a free-standing (112) slab of tetragonal (P42/nmc) HfO2 with 8 cation layers (indexed with a = 3.6 Å, b = 3.6 Å, c = 5.2 Å, slab cell relaxed in plane, per-area values normalized to the as-cut area, no adsorbates) was studied in r²SCAN+rVV10 (remark: not checked against measurements; the film left that phase as it relaxed, and what it became depends on the search), where its spacing between cation layers 1 and 2 (counted from the surface, mean of both faces) equals 1.600 Å, its spacing between cation layers 2 and 3 (counted from the surface, mean of both faces) equals 1.968 Å, its spacing between cation layers 3 and 4 (counted from the surface, mean of both faces) equals 1.977 Å and its spacing between cation layers 4 and 5 (counted from the surface, mean of both faces) equals 1.900 Å.